[PET-MAD-S 1.6 (machine-learned potential)] Ag4Zn5Al [P4/mmm]: mean atomic volume = 15.5 Å3/atom
[MS-PBEl] Ba2Bi [I4/mmm], neutral Bi vacancy (VBi), 30-atom cell, Bi-rich growth conditions (remark: doubtful: it includes the strain energy of another functional's geometry): formation energy E_f = 3.23 eV